DFT results

formula; space group; system; method; remark; result
zinc-blende BAs; -; Hᵢ defect, most stable configuration of each charge state; DD-r2SCAN; not checked against measurements; "V_rel (q = 0) 8.7 Å3; biaxial strain coefficient of the formation energy, (001) plane, tensile strain positive, charge state q = 0 -121 meV/%; strain derivative of the defect formation energy for uniaxial stress along [110] (tensile strain positive), charge state 0, minimum over defect orientations -109 meV/%; dE_f/dε for uniaxial stress ∥ [110] (ε > 0 in tension, q = 0, max. over orientations) -10 meV/%"
step in which adsorbed CH₂CO and adsorbed O react to give adsorbed CHCO and adsorbed OH on Ir(111); -; -; harmonic transition-state theory on optB88-vdW//rev-vdW-DF2; the same calculation in rev-vdW-DF2 missed its lab check on barriers; "log10 of the forward rate constant in s⁻¹ at 200 °C, per site at unit coverages 2.3; log10 of the forward rate constant in s⁻¹ at 300 °C, per site at unit coverages 4.3; log10 of the forward rate constant in s⁻¹ at 400 °C, per site at unit coverages 5.8; log10 of the reverse reaction rate per site in s⁻¹ at unit coverages and 300 °C 3.6"
4H-SiC; -; B_C–Oᵢ center, 4H polytype, charge -1, on the C site with 4 Si at 1.89 Å, atom: Si with 1 B at 1.89 Å and 3 C at 1.90 Å, 1.9 Å from the defect; PBEsol ΔSCF on r2SCAN geometries; "such values missed their lab check; the frozen core may make Si's shifts 10 to 20% too large"; "Si 2p core-level shift relative to the same site in the perfect crystal -1.19 eV; Si 2p XPS chemical shift vs. the mean of all silicon sites in the defect-free crystal -1.21 eV"
beta-Ga2O3; C2/m; As on Ga's site, octahedral Ga site, charge +2, no free-carrier scattering, 1e20 defects/cm³; PBEsol (partly with r2SCAN force constants) + T-matrix and Boltzmann transport; "the same calculation in r2SCAN missed its lab check on dopants that give free carriers; the defect's scattering is probably a little low; the longest shear waves are probably too slow"; average phonon-defect relaxation rate 1/τ at 1 THz, force-constant change only 0.13 ns⁻¹
the gas-phase dissociation C2F3Cl⁺ → CFClCF⁺ + F; -; parent molecule: chlorotrifluoroethylene; ωB97M-V//ωB97X-D3(BJ); "not checked against measurements; a ground state's spin is unsure"; ΔE_diss(0 K) 5.59 eV
Si₀.₅Ge₀.₅(100) with every Si–Ge dimer saturated by OH (on Si) and H (on Ge), adjacent dimers in a row oppositely oriented; -; "surface Si atom (bonded to O, Si and Ge, and to O of the adsorbate; 1.4 Å below the adsorbate-free surface's top heavy atom) beside reacted acetic acid (inserted into a surface Ge-Si bond), 0.82 nm⁻² coverage"; r2SCAN on r2SCAN+rVV10 geometries; "one random arrangement of the alloy; other products may be lower"; "ground-state QTAIM charge of Si 1.74 e; q_Bader(Si) with the core hole (hole charge included) 1.11 e"
the reaction BCl* → B* + Cl* on Mo(110); -; -; harmonic transition-state theory on r2SCAN+rVV10//rev-vdW-DF2; the same calculation in rev-vdW-DF2 missed its lab check on barriers; "log₁₀ of the forward rate constant kf (s⁻¹) at 200 °C 8.7; log₁₀ of the forward rate constant kf (s⁻¹) at 300 °C 9.2; log₁₀ of the forward rate constant kf (s⁻¹) at 400 °C 9.7; log10 of the reverse reaction rate per site in s⁻¹ at unit coverages and 300 °C 2.6"
InGaZnO₄; P2/m, No. 10; Si_Ga–Si_Ga center, Ga and Zn ordered in rows, charge +2, atom: Si with 4 O at 1.63 to 1.66 Å, part of the defect; HSE06 ΔSCF on r2SCAN geometries; "such values missed their lab check; the frozen core may make Si's shifts 10 to 20% too large"; ΔEB(Si 2p) relative to Si_Ga (q = +1) 0.18 eV
a-Al₂O₃ (7.2 OH/nm²); -; "reaction Mo(MeCp)(CO)2(NO) → Mo(MeCp)(CO)(NO)* + CO (Mo(MeCp)(CO)2(NO) = dicarbonyl(methylcyclopentadienyl)(nitrosyl)molybdenum) at a full inhibitor layer of aniline (bound by aniline + OH* → C6H6N* + H2O; 4.5 per nm²), 1.11 nm² supercell"; ωB97M-V//r2SCAN+rVV10; "not checked against measurements; a structure isn't fully relaxed; a surface atom is drawn up, over an unknown barrier; from a constrained structure, not a true saddle; one patch of a glass that a learned potential made; the slab has a lower form"; "apparent barrier (transition state vs. separated reactants) 5.61 eV; activation energy from the adsorbed state 6.28 eV; ETS(inhibited) − ETS(uninhibited), each at its best site 5.80 eV"
single CO molecule interacting with a perfect freestanding hexagonal SiO₂ bilayer; -; -; HSE06-D3(BJ) on r2SCAN+rVV10 geometries; r2SCAN+rVV10 missed its lab check on the few such cases measured; "adsorption energy E_ads in the physisorbed state (negative when bound) -0.136 eV; energy at the in-pore minimum relative to the free gas 0.116 eV"
a-Si₃N₄ with 4.3 NH₂/nm² and 4.3 NH/nm²; -; "reaction N-[C2H6ClSi]* + MoO2Cl2 → N-MoOCl2(O[C2H6ClSi])* at a full inhibitor layer of dichlorodimethylsilane (bound by SiMe2Cl2 + H* → SiC2H6Cl* + HCl; 2.6 per nm²), less one molecule per cell,, 1.16 nm² supercell"; rev-vdW-DF2//r2SCAN+rVV10; "not checked against measurements; its edge-sharing tetrahedra may be unusually reactive; one patch of a glass that a learned potential made; the slab has a lower form"; "apparent barrier (transition state vs. separated reactants) 1.43 eV; activation energy from the adsorbed state 2.49 eV; reaction energy from the separated reactants to the adsorbed products -0.61 eV"
polar orthorhombic (Pca21) HfO2 with Sr on 9.38% of the cation sites and compensating vacancies on 4.69% of the O sites; -; stress-free, one quasi-random Hf29Sr3O61 cell, single domain, axis 1 the long one and 3 along the polarization as counted from fluorite; r2SCAN+rVV10; "not checked against measurements; the polar phase is strongly distorted"; "elastic stiffness constant C44 72 GPa; elastic stiffness constant C55 64 GPa; elastic stiffness constant C66 86 GPa"
rhombohedral BaTiO₃; -; As_Ti defect, chemical potentials referenced to the elemental phases; rev-vdW-DF2 with HSE06 band edges; not checked against measurements; "defect formation energy E^f for a mid-gap Fermi level 6.19 eV; favoured charge state with the Fermi energy at the middle of the band gap 1 e"
Zr-doped wurtzite Al₀.₇₅Sc₀.₂₅N with Zr on 6.25% of cation sites and charge-compensating vacancies on 2.08% of cation sites; -; (0001) film, +3% epitaxial strain, one Al₃₂Sc₁₂Zr₃N₄₈ SQS supercell; r2SCAN+rVV10; -; "mean Bader charge on Al atoms 2.49 e; mean Bader charge on Sc atoms 1.90 e; mean Bader charge on Zr atoms 2.33 e; mean Bader charge on N atoms -2.28 e"
a-C:H with a hydrogen content of 36 at.% (simulation cell C₉₆H₅₄); -; one N2 molecule, at the bottleneck of a single glass model, 25-ring of C atoms, centered 1.52 Å from the nearest atom of the undeformed glass, closest gas–glass pair N–H at 2.10 Å; r2SCAN+rVV10; "not checked against measurements; the glass is a bond-switching model; for the intact gas, which may also react with the glass"; "gas permeation barrier, taken as the maximum insertion energy along the easiest path through the glass with respect to the free gas 1.83 eV; activation energy for diffusion, from the most stable site to the top of the easiest path through the glass 1.60 eV; zero-point contribution to the permeation barrier 0.06 eV"
the gas-phase dissociation RuBr2(CO) → RuBr2 + CO; -; -; r2SCAN-D4//ωB97X-D3(BJ); not checked against measurements; bond dissociation energy (BDE) at 0 K 1.79 eV